{"formula": "ScIn", "sg": "P4/mmm", "xc": "optPBE-vdW", "electronic DOS in a window of about ±0.4 eV centered on the Fermi energy [states/eV per atom]": 0.891}
{"formula": "Hf4ZrRh", "sg": "P4/mmm, tetragonal", "xc": "PBEsol", "remark": "without LO-TO splitting", "highest Γ-point phonon frequency [cm⁻¹]": 162}
{"formula": "BaMgIn3", "sg": "I-4m2, tetragonal", "xc": "r2SCAN", "electronic DOS in a window of about ±0.2 eV centered on the Fermi energy [states/eV per atom]": 0.310}
{"formula": "ScGaAl2N4", "sg": "Pm, monoclinic", "xc": "PBEsol", "incompressibility [GPa]": 178}
{"formula": "NbCoCu4", "sg": "F-43m, cubic", "xc": "SevenNet-0 (machine-learned potential)", "frequency of the lowest Γ-point optical mode (negative values denote imaginary frequencies) [cm⁻¹]": 34.21}
{"formula": "MgAu2Sn", "sg": "Fm-3m, cubic", "xc": "PBEsol", "electronic DOS in a window of about ±0.2 eV centered on the Fermi energy [states/eV per atom]": 0.283, "mean Fermi velocity ⟨v_F⟩ [10⁵ m/s]": 11.15, "single-crystal elastic constant C11 [GPa]": 93.68, "single-crystal elastic constant C12 [GPa]": 94.16, "single-crystal elastic constant C44 [GPa]": 12.76, "intraband plasma frequency ω_p (isotropic average) [eV]": 6.790}
{"formula": "CdSc2Zn", "sg": "P4/mmm, tetragonal", "xc": "HISS+SOC", "calculated E_g [eV]": 0.00}
{"formula": "Ga3AlPSb3", "sg": "Cm, monoclinic", "case": "+2% biaxial strain in the (010) plane", "xc": "PBEsol", "strain energy per atom [meV/atom]": 7.758, "average in-plane stress (σ_xx + σ_yy)/2 (tensile > 0) [GPa]": 2.315}
{"formula": "Hf4NiZn", "sg": "Cmmm, orthorhombic", "xc": "HISS", "calculated E_g [eV]": 0.00}
{"formula": "NbIO4F2", "sg": "P1, triclinic", "xc": "SCAN+rVV10", "calculated E_g [eV]": 3.37}
{"formula": "ZrV3", "sg": "Fm-3m, cubic", "case": "on the lattice of TiV3", "xc": "OFR2", "calculated E_g [eV]": 0.00}
{"formula": "LuInOSe2", "sg": "P4/nmm, tetragonal", "xc": "HSE06", "remark": "without LO-TO splitting", "highest Γ-point phonon frequency [cm⁻¹]": 512}
{"formula": "Sr2MgSe3", "sg": "P-3m1, trigonal", "xc": "PBEsol", "directional harmonic mean hole mass ⟨1/m_h*⟩⁻¹ [m₀]": 0.375, "Voigt–Reuss–Hill shear modulus [GPa]": 28.51, "polycrystalline Young's modulus (Hill) [GPa]": 72.00, "single-crystal elastic constant C11 [GPa]": 82.95, "single-crystal elastic constant C12 [GPa]": 33.30}
{"formula": "CuGaSeTe", "sg": "I212121, orthorhombic", "case": "+2.4% biaxial strain in the (100) plane", "xc": "PBEsol", "frequency of the lowest Γ-point optical mode (negative values denote imaginary frequencies) [cm⁻¹]": 59.18}
{"formula": "Nb2MoAu", "sg": "P4/mmm, tetragonal", "xc": "PET-OMAD-S (machine-learned potential)", "incompressibility [GPa]": 197}
{"formula": "Cs2PbCl2At2", "sg": "I4/mmm, tetragonal", "xc": "LDA+SOC", "electron effective mass m* [m₀]": 0.32}
{"formula": "InSiCN", "sg": "P3m1, trigonal", "xc": "r2SCAN", "remark": "without LO-TO splitting", "highest Γ-point phonon frequency [cm⁻¹]": 819}
{"formula": "MgSc3O", "sg": "Pm-3m, cubic", "case": "+1.5% shear strain between [110] and [001]", "xc": "HSE06", "electronic DOS in a window of about ±0.2 eV centered on the Fermi energy [states/eV per atom]": 0.427, "strain energy per atom [meV/atom]": 1.062, "shear stress [GPa]": 1.262}
{"formula": "HfSi3C4", "sg": "P-4m2", "xc": "AK13", "directional harmonic mean hole mass ⟨1/m_h*⟩⁻¹ [m₀]": 0.818}
{"formula": "TaPtAl", "sg": "F-43m, cubic", "xc": "EAM (force field)", "remark": "without LO-TO splitting", "highest Γ-point phonon frequency [cm⁻¹]": 197}
{"formula": "PdCo8", "sg": "I4/mmm, tetragonal", "case": "+2% biaxial strain in the (001) plane", "xc": "optB88-vdW", "magnetization M [Bohr magnetons per atom]": 1.50}
{"formula": "Ti2VBi", "sg": "P4/mmm, tetragonal", "xc": "HSE06", "ΔE_f [eV/atom]": -0.10}
{"formula": "Sb2Te2SeS", "sg": "P-1", "xc": "HSE06", "remark": "doubtful: the cells may differ in a second way, such as a distortion that only some of them made, so their differences needn't come from the stated change", "V/N [Å³/atom]": 32.4}
{"formula": "Mg2SnGeP4", "sg": "I-4, tetragonal", "xc": "PBEsol", "ε(0)": 12.1}